{"formula": "Pb3CdSe4", "sg": "Amm2", "xc": "rev-vdW-DF2", "calculated direct band gap [eV]": 0.654}